When tetragonal KLiCrO<sub>4</sub> in I-4, No. 82 is calculated with HSE06, the formation energy from the elements is -1.85 eV atom⁻¹.

We ran HSE06 on neutral indium on the zirconium site (site 2 of 5) in tetragonal ordered Zr<sub>3</sub>In<sub>0.75</sub>Ga<sub>0.25</sub> in P4/mmm, No. 123 (32-atom cell) and found that its density of states within about 0.4 eV of the Fermi energy is 0.691 states/eV per atom.

When orthorhombic Sr<sub>4</sub>SiGeO<sub>8</sub> in Cmmm, No. 65 is calculated with rSCAN (remark: doubtful), the hole eff. mass (directional harmonic avg.) is 1.431 mₑ.

We ran r2SCAN+rVV10 on Pb3Se2Te in P-3m1 and found that its average volume per atom is 30.6 A^3/atom.

We ran r2SCAN+D4 on a neutral copper vacancy in tetragonal Cu<sub>2</sub>SiSe<sub>4</sub> in I-42m, No. 121 (35-atom cell) and found that its density of states within about 0.4 eV of the Fermi energy is 0.708 states/eV per atom.

When a neutral phosphorus vacancy (site 3 of 5) in trigonal Ga<sub>6</sub>NP<sub>5</sub> in P3m1, No. 156 (48-atom cell, from the pure elements) is calculated with r²SCAN, the defect formation energy is 3.28 eV.

When rhombohedral Al<sub>7</sub>P<sub>4</sub>Sb<sub>3</sub> in R3, No. 146 is calculated with r²SCAN, the a-axis lattice constant is 10.78 angstrom and the c is 9.990 angstrom.

When a sheet of Ta<sub>2</sub>MoS<sub>5</sub>Se is calculated with r²SCAN, the density of states within about 0.4 eV of the Fermi energy is 0.565 states/eV per atom.

When the orthorhombic V<sub>11</sub>Co(001) surface in Immm, No. 71 (6.1 Å film) is calculated with PET-OMat-S (machine-learned potential), the specific surface energy is 2.69 J m-2.

We ran r²SCAN on a neutral indium vacancy (site 6 of 6) in monoclinic In<sub>6</sub>Al<sub>2</sub>N<sub>5</sub>P<sub>3</sub> in Cm, No. 8 (32-atom cell, from the pure elements) and found that its defect formation energy is 5.90 eV.

When the (10-11) surface of Ba4Zn2In in R-3m (9.8 Å film) is calculated with vdW-DF (remark: doubtful: it includes the strain energy of another functional's geometry), the specific surface energy is 0.49 J m-2.

When tetragonal MgTl<sub>2</sub>SiTe<sub>4</sub> in I-42m, No. 121 is calculated with HSE06, the electron band mass is 0.40 mₑ.

We ran r²SCAN on Lu4SO7 in Cm and found that its electron band mass is 1.79 mₑ.

When the L21 MnRu<sub>2</sub>Ga(110) surface (8.4 Å film) is calculated with PBEsol (remark: not the ground state), the specific surface energy is 2.59 J m-2.

When monoclinic MgPb<sub>2</sub>SnTe<sub>4</sub> in P2/m, No. 10 is calculated with r²SCAN, the a-axis lattice constant is 7.758 angstrom, the b-axis length is 4.487 angstrom and the c is 7.817 angstrom.

When arsenic replacing silicon in tetragonal NbSiSe in P4/nmm, No. 129 (1 in 8) is calculated with rVV10, the density of states within about 0.4 eV of the Fermi energy is 0.451 states/eV per atom.

When monoclinic Ca<sub>4</sub>Ru<sub>2</sub>CoIrSn<sub>8</sub> in Cm, No. 8 is calculated with PBEsol, the polycrystalline longitudinal sound velocity is 4.217 km/s, the isotropic aggregate V<sub>S</sub> is 2.332 km/s and the Debye temperature from elastic constants is 278.3 K.

We ran TPSS on trigonal TiPt<sub>2</sub>S<sub>2</sub>Se<sub>4</sub> in P-3m1, No. 164 (remark: doubtful: the average over energy may be far from the value at the Fermi level itself, and can even change the other way) and found that its density of states within about 0.4 eV of the Fermi energy is 0.339 states/eV per atom.

We ran PBEsol on a neutral Ta vacancy (16-fold site) in Ta4Cr9 in R-3m (52-atom cell, Cr-rich) and found that its defect formation energy is 4.88 eV.

We ran r²SCAN on the (010) surface of MgCdS2 in Pmmn (13.2 Å film) and found that its ionization energy is 5.54 eV.

We ran PET-MAD-S 1.6 (machine-learned potential) on Ba2CPNBr2 in Cm (remark: doubtful: it relaxed to a cell whose proportions differ from the given one's by over 8%) and found that its isotropic aggregate V<sub>S</sub> is 1.249 km/s and its Debye temperature from elastic constants is 133.9 K.

We ran r²SCAN on a (110) film of RuPdGa<sub>2</sub> (about 9 Å thick, with Sn for the outermost Ga) and found that its work function is 4.32 eV.

When zinc replacing cobalt (site 9 of 11) in trigonal Co<sub>11</sub>Pd<sub>3</sub> in P3m1, No. 156 (9.09% Zn) is calculated with HSE06, the density of states within about 0.4 eV of the Fermi energy is 0.253 states/eV per atom, the spin polarization P close to the Fermi level is -9.15 %, the total spin magnetic moment of the cell is 21.95 Bohr magnetons and the largest local magnetic moment (spin contribution) is 2.344 Bohr magnetons.

When gallium replacing zinc in triclinic PbSn<sub>2</sub>ZnS<sub>4</sub> in P1, No. 1 (1 in 4) is calculated with HSE06, the theoretical max. energy gap near E<sub>F</sub> is 1.446 eV and the theoretical HOMO-LUMO gap is 0.000 eV.

We ran PBEsol on monoclinic ordered GaP<sub>0.75</sub>As<sub>0.25</sub> in Pm, No. 6 and found that its theoretical max. energy gap near E<sub>F</sub> is 0.447 eV and its theoretical HOMO-LUMO gap is 0.447 eV. In the lab, GaP0.75As0.25 (alloy, F-43m) shows a band gap of 2.12 eV (300 K, indirect, single-crystal epitaxial film, optical measurement).

When a neutral molybdenum vacancy (next to 12 Fe, 3 Mo and 1 Sc) in trigonal ScMo<sub>3</sub>Fe<sub>8</sub> in P3m1, No. 156 (36-atom cell, from the pure elements) is calculated with r²SCAN (remark: doubtful), the defect formation energy is 3.27 eV.

When As substituting for Si in Ca2Ir3Si in R-3m (1 in 4) is calculated with HSE03+SOC, the density of states within about 0.4 eV of the Fermi energy is 0.525 states/eV per atom.

We ran PBEsol on the (110) surface of AuSbTe in C2/c (4.2 Å film) and found that its EA is 3.81 eV.

When a neutral Cr vacancy in W3Cr2N5 in P-6m2 (40-atom cell) is calculated with HSE06 (remark: doubtful: the cells may be in different spin or electronic states, so their differences needn't come from the stated change), the density of states within about 0.4 eV of the Fermi energy is 0.258 states/eV per atom.

When the (010) surface of Si2CGe in Cm (6.6 Å film) is calculated with HSE06 (remark: doubtful: this k-mesh is coarse for a metal), the ionization energy is 5.11 eV.

We ran HSE06+D3(BJ) on neutral interstitial hafnium in trigonal Hf<sub>3</sub>TiS<sub>4</sub>Se<sub>4</sub> in P-3m1, No. 164 (36-atom cell) and found that its theoretical HOMO-LUMO gap is 0.000 eV.

When trigonal BaCoO<sub>2</sub> in P3<sub>1</sub>21, No. 152 is calculated with HSE06, the a-axis lattice constant is 5.889 angstrom, the c is 6.728 angstrom, the crystallographic density D<sub>x</sub> is 5.626 g/cm3, the mean NN distance is 2.117 angstrom and the shortest interatomic distance is 1.937 angstrom. In the lab, it shows a = 5.85, c = 6.73 Å (hexagonal, BaZnO2 type).